compound  system  theory  remark  result
the aqueous equilibrium [Fe(H2O)6]³⁺ + I⁻ ⇌ [FeI(H2O)5]²⁺ + H2O  -  ωB97M-V/SMD//B3LYP-D4 with no outer waters  this method missed its lab check; the method's mean absolute error on like measurements is 8.1 log units  log₁₀ K_bind (25 °C) 6.7; standard reaction Gibbs energy at 25 °C -38.1 kJ mol⁻¹
the aqueous equilibrium [Al(H2O)6]³⁺ + C4H2O4²⁻ ⇌ [Al(C4H2O4)(H2O)4]⁺ + 2 H2O  ligand, in any protonation state: maleate  PBE0-D3(BJ)/SMD//B3LYP-D4 with no outer waters  the same calculation in ωB97M-V/SMD missed its lab check; the method's mean absolute error on like measurements is 8.8 log units  log₁₀ K_bind (25 °C) 21.8
formation of [Zn(C5H7O2)(H2O)4]⁺ from [Zn(H2O)6]²⁺ and C5H7O2⁻ with release of 2 H2O in aqueous solution  ligand, in any protonation state: acetylacetonate  ωB97M-V/C-PCM//B3LYP-D4 with no outer waters  the same calculation in ωB97M-V/SMD missed its lab check  log₁₀ K_bind (25 °C) 18.5
the aqueous equilibrium [Ni(H2O)6]²⁺ + CN⁻ ⇌ [Ni(CN)(H2O)5]⁺ + H2O  ligand, in any protonation state: cyanide  LC-ωPBE-D3(BJ)/SMD//B3LYP-D4 with no outer waters  the same calculation in ωB97M-V/SMD missed its lab check; the method's mean absolute error on like measurements is 8.8 log units  log₁₀ K_bind (25 °C) 14.1
formation of the neutral aqueous complex [TiF3(H2O)3] from [TiF2(H2O)4]⁺ and F⁻ with release of H2O  -  LC-ωPBE-D3(BJ)/SMD//B3LYP-D4 with no outer waters  the same calculation in ωB97M-V/SMD missed its lab check; the method's mean absolute error on like measurements is 8.8 log units  log₁₀ K_bind (25 °C) 15.8
Al(HO2)2(H2O)4+ + HO2- = Al(HO2)3(H2O)3 + H2O (aqueous)  ligand, in any protonation state: peroxide  ωB97M-V/SMD//B3LYP-D4 with 12 explicit outer waters  this method missed its lab check; the method's mean absolute error on like measurements is 1.8 log units  log₁₀ K_bind (25 °C) 4.9; standard reaction Gibbs energy at 25 °C -28.0 kJ mol⁻¹
complexation equilibrium [Cu(H2O)6]²⁺ + S2O3²⁻ ⇌ [Cu(S2O3)(H2O)3] + 3 H2O in water  ligand, in any protonation state: thiosulfate  ωB97M-V/C-PCM//B3LYP-D4 with no outer waters  the same calculation in ωB97M-V/SMD missed its lab check  log₁₀ K_bind (25 °C) 19.6
the aqueous equilibrium [Ni(H2O)6]²⁺ + C2H6O2 ⇌ [Ni(C2H6O2)(H2O)4]²⁺ + 2 H2O  ligand, in any protonation state: ethylene glycol  r2SCAN-D4/SMD//B3LYP-D4 with 12 explicit outer waters  the same calculation in ωB97M-V/SMD missed its lab check; the method's mean absolute error on like measurements is 1.9 log units  log₁₀ K_bind (25 °C) 2.0
aqueous 1:1 reaction of [Ru(H2O)6]³⁺ with the C4H2O4²⁻ anion yielding [Ru(C4H3O4)(OH)(H2O)4]⁺ plus H2O  ligand, in any protonation state: maleate  LC-ωPBE-D3(BJ)/SMD//B3LYP-D4 with no outer waters  the same calculation in ωB97M-V/SMD missed its lab check; the method's mean absolute error on like measurements is 8.8 log units  log₁₀ K_bind (25 °C) 23.4
the aqueous equilibrium [Ru(H2O)6]³⁺ + NCS⁻ ⇌ [Ru(NCS)(H2O)5]²⁺ + H2O  ligand, in any protonation state: thiocyanate  LC-ωPBE-D3(BJ)/SMD//B3LYP-D4 with no outer waters  the same calculation in ωB97M-V/SMD missed its lab check; the method's mean absolute error on like measurements is 8.8 log units  log₁₀ K_bind (25 °C) 13.9
complexation equilibrium [Zn(H2O)6]²⁺ + C2H6O7P2²⁻ ⇌ [Zn(C2H6O7P2)(H2O)4] + 2 H2O in water  ligand, in any protonation state: 1-hydroxyethane-1,1-diphosphonate  ωB97M-V/SMD//B3LYP-D4 with no outer waters  this method missed its lab check; the method's mean absolute error on like measurements is 8.1 log units  log₁₀ K_bind (25 °C) 12.1; standard reaction Gibbs energy at 25 °C -69.2 kJ mol⁻¹
reaction [NbF6(H2O)]⁻ + F⁻ ⇌ [NbF7]²⁻ + H2O in aqueous solution  -  PBE0-D3(BJ)/SMD//B3LYP-D4 with 12 explicit outer waters  the same calculation in ωB97M-V/SMD missed its lab check; the method's mean absolute error on like measurements is 2.2 log units  log₁₀ K_bind (25 °C) 2.3
aqueous equilibrium [Ce(H2O)8]³⁺ + C3H2O4²⁻ ⇌ [Ce(C3H2O4)(H2O)8]⁺  ligand, in any protonation state: malonate  PBE0-D3(BJ)/SMD//B3LYP-D4 with 12 explicit outer waters  the same calculation in ωB97M-V/SMD missed its lab check; the method's mean absolute error on like measurements is 2.2 log units  log₁₀ K_bind (25 °C) 3.1
ligand exchange reaction [Mn(H2O)6]²⁺ + NH2OH → [Mn(NH2OH)(H2O)5]²⁺ + H2O in water  ligand, in any protonation state: hydroxylamine  LC-ωPBE-D3(BJ)/SMD//B3LYP-D4 with no outer waters  the same calculation in ωB97M-V/SMD missed its lab check; the method's mean absolute error on like measurements is 8.8 log units  log₁₀ K_bind (25 °C) 0.9
complexation equilibrium [Co(H2O)6]²⁺ + I⁻ ⇌ [CoI(H2O)5]⁺ + H2O in water  -  r2SCAN-D4/SMD//B3LYP-D4 with 12 explicit outer waters  the same calculation in ωB97M-V/SMD missed its lab check; the method's mean absolute error on like measurements is 1.9 log units  log₁₀ K_bind (25 °C) -0.9
the aqueous equilibrium [Cu(CN)(H2O)3] + CN⁻ ⇌ [Cu(CN)2(H2O)2]⁻ + H2O  ligand, in any protonation state: cyanide  PBE0-D3(BJ)/SMD//B3LYP-D4 with 12 explicit outer waters  the same calculation in ωB97M-V/SMD missed its lab check; the method's mean absolute error on like measurements is 2.2 log units  log₁₀ K_bind (25 °C) 11.2
the aqueous equilibrium [FeCl5(H2O)]²⁻ + Cl⁻ ⇌ [FeCl6]³⁻ + H2O  -  LC-ωPBE-D3(BJ)/SMD//B3LYP-D4 with no outer waters  the same calculation in ωB97M-V/SMD missed its lab check; the method's mean absolute error on like measurements is 8.8 log units  log₁₀ K_bind (25 °C) -4.9
aqueous complexation reaction [Fe(H2O)6]³⁺ + C3H3N2⁻ = [Fe(C3H4N2)(OH)(H2O)4]²⁺ + H2O  ligand, in any protonation state: imidazole  PBE0-D3(BJ)/SMD//B3LYP-D4 with no outer waters  the same calculation in ωB97M-V/SMD missed its lab check; the method's mean absolute error on like measurements is 8.8 log units  log₁₀ K_bind (25 °C) 31.2
substitution equilibrium [La(H2O)9]³⁺ + F⁻ ⇄ [LaF(H2O)8]²⁺ + H2O in aqueous medium  -  LC-ωPBE-D3(BJ)/SMD//B3LYP-D4 with no outer waters  the same calculation in ωB97M-V/SMD missed its lab check; the method's mean absolute error on like measurements is 8.8 log units  log₁₀ K_bind (25 °C) 13.4
[Zn(H2O)6]²⁺ + C4H4NO2⁻ = [Zn(C4H4NO2)(H2O)5]⁺ + H2O (aqueous)  ligand, in any protonation state: succinimidate  ωB97M-V/SMD//B3LYP-D4 with no outer waters  this method missed its lab check; the method's mean absolute error on like measurements is 8.1 log units  log₁₀ K_bind (25 °C) 9.5; standard reaction Gibbs energy at 25 °C -54.3 kJ mol⁻¹
the aqueous equilibrium [Zn(NH3)5]²⁺ + NH3 ⇌ [Zn(NH3)6]²⁺  -  PBE0-D3(BJ)/SMD//B3LYP-D4 with 12 explicit outer waters  the same calculation in ωB97M-V/SMD missed its lab check; the method's mean absolute error on like measurements is 2.2 log units  log₁₀ K_bind (25 °C) -2.6
the aqueous equilibrium [Bi(H2O2)(OH)(H2O)4]²⁺ + HO2⁻ ⇌ [Bi(HO2)2(H2O)4]⁺ + H2O  ligand, in any protonation state: peroxide  ωB97M-V/SMD//B3LYP-D4 with no outer waters  this method missed its lab check; the method's mean absolute error on like measurements is 8.1 log units  log₁₀ K_bind (25 °C) 17.2; standard reaction Gibbs energy at 25 °C -98.1 kJ mol⁻¹
aqueous-phase ligand exchange [Ni(H2O)6]²⁺ + SO4²⁻ → [Ni(SO4)(H2O)5] + H2O  ligand, in any protonation state: sulfate  r2SCAN-D4/SMD//B3LYP-D4 with 12 explicit outer waters  the same calculation in ωB97M-V/SMD missed its lab check; the method's mean absolute error on like measurements is 1.9 log units  log₁₀ K_bind (25 °C) 5.0
the aqueous equilibrium [Zn(H2O)6]²⁺ + H3SiO4⁻ ⇌ [Zn(H3SiO4)(H2O)5]⁺ + H2O  ligand, in any protonation state: silicate  ωB97M-V/SMD//B3LYP-D4 with 12 explicit outer waters plus a DLPNO-CCSD(T) correction found without them  the same calculation in ωB97M-V/SMD missed its lab check; the method's mean absolute error on like measurements is 2.3 log units  log₁₀ K_bind (25 °C) 3.5
the aqueous equilibrium [Zn(H2O)6]²⁺ + SO3²⁻ ⇌ [Zn(SO3)(H2O)5] + H2O  ligand, in any protonation state: sulfite  LC-ωPBE-D3(BJ)/SMD//B3LYP-D4 with no outer waters  the same calculation in ωB97M-V/SMD missed its lab check; the method's mean absolute error on like measurements is 8.8 log units  log₁₀ K_bind (25 °C) 15.3
the aqueous equilibrium [Ir(H2O)6]³⁺ + Cl⁻ ⇌ [IrCl(H2O)5]²⁺ + H2O  -  ωB97M-V/SMD//B3LYP-D4 with 12 explicit outer waters plus a DLPNO-CCSD(T) correction found without them  the same calculation in ωB97M-V/SMD missed its lab check; the method's mean absolute error on like measurements is 2.3 log units  log₁₀ K_bind (25 °C) 6.1
replacement of H2O in [CrCl3(H2O)3] by Cl⁻ to form [CrCl4(H2O)2]⁻ in aqueous solution  -  LC-ωPBE-D3(BJ)/SMD//B3LYP-D4 with no outer waters  the same calculation in ωB97M-V/SMD missed its lab check; the method's mean absolute error on like measurements is 8.8 log units  log₁₀ K_bind (25 °C) 3.6
reaction of [In(NH2OH)(H2O)5]³⁺ with NH2OH in water to yield [In(NH2OH)2(H2O)4]³⁺ and H2O  ligand, in any protonation state: hydroxylamine  r2SCAN-D4/SMD//B3LYP-D4 with 12 explicit outer waters  the same calculation in ωB97M-V/SMD missed its lab check; the method's mean absolute error on like measurements is 1.9 log units  log₁₀ K_bind (25 °C) 1.2
the aqueous equilibrium [Ni(C2H3N3)(H2O)5]²⁺ + C2H3N3 ⇌ [Ni(C2H3N3)2(H2O)4]²⁺ + H2O  ligand, in any protonation state: 1,2,4-triazole  ωB97M-V/SMD//B3LYP-D4 with no outer waters  this method missed its lab check; the method's mean absolute error on like measurements is 8.1 log units  log₁₀ K_bind (25 °C) 2.1; standard reaction Gibbs energy at 25 °C -12.0 kJ mol⁻¹
the aqueous equilibrium [Ru(H2O)6]³⁺ + C10H12N2O8⁴⁻ ⇌ [Ru(C10H12N2O8)(H2O)]⁻ + 5 H2O  ligand, in any protonation state: ethylenediaminetetraacetate  ωB97M-V/SMD//B3LYP-D4 with no outer waters  this method missed its lab check; the method's mean absolute error on like measurements is 8.1 log units  log₁₀ K_bind (25 °C) 74.4; standard reaction Gibbs energy at 25 °C -424.5 kJ mol⁻¹
the aqueous equilibrium [Cu(C2H4NO2)(H2O)] + C2H4NO2⁻ ⇌ [Cu(C2H4NO2)2]⁻ + H2O  ligand, in any protonation state: glycinate  ωB97M-V/C-PCM//B3LYP-D4 with no outer waters  the same calculation in ωB97M-V/SMD missed its lab check  log₁₀ K_bind (25 °C) 7.3
replacement of H2O in [AuBr3(H2O)] by Br⁻ to form [AuBr4]⁻ in aqueous solution  -  PBE0-D3(BJ)/SMD//B3LYP-D4 with no outer waters  the same calculation in ωB97M-V/SMD missed its lab check; the method's mean absolute error on like measurements is 8.8 log units  log₁₀ K_bind (25 °C) 16.7